DFT results

interstitial H in amorphous In-Sn oxide (In:Sn = 9:1), 153-atom sample no. 6 | HSE06 (relaxed in HSE06) (remark: a learned potential made the glass; not checked against measurements; the RPA puts such levels lower in energy) | (+1/-1) transition level below the conduction band minimum (most stable site for each charge state, hydride only for charge -1): -1.53 eV | E_CBM − ε(+1/-1), each charge state in its own ground-state site: -1.04 eV
interstitial H in a non-crystalline In-Sn-Zn mixed oxide (In:Sn:Zn = 3:1:2 by moles of metal), 145-atom model no. 3 | r²SCAN (remark: a learned potential made the glass; not checked against measurements; the RPA puts such levels lower in energy) | (+1/-1) transition level below the conduction band minimum (most stable site for each charge state, hydride only for charge -1): -1.40 eV
H_i defect in amorphous Sn-Zn oxide, cation ratio Sn:Zn = 1:2, 154-atom model no. 6 | r²SCAN (remark: a learned potential made the glass; not checked against measurements; the RPA puts such levels lower in energy) | (+1/-1) transition level below the conduction band minimum (most stable site for each charge state, hydride only for charge -1): -0.93 eV | E_CBM − ε(+1/-1), each charge state in its own ground-state site: -0.64 eV
O_i defect in amorphous Ga-Zn oxide, cation ratio Ga:Zn = 2:1, at a site where it rests at charge 0 as a peroxide ion, with O bonded to Ga at 1.95 Å, Zn at 2.03 Å, Ga at 2.03 Å, and O bonded to Ga at 1.99 Å, Zn at 2.22 Å | DD-PBE0 (remark: a learned potential made the glass; not checked against measurements, and a related check on crystals missed; one site in one model; includes a lasting rearrangement of the glass) | transition level ε(2-/0) measured down from the CBM: 2.38 eV | transition level ε(2-/0) measured from the VBM: 2.12 eV